First-principles data

| Crystal | Space group | Theory | Positron lifetime in the perfect crystal [ps] |
|---|---|---|---|
| FeAsO4 | P-1 | two-component LDA | 218 |
| GdY2Zn3 | P4/mmm | two-component LDA | 179 |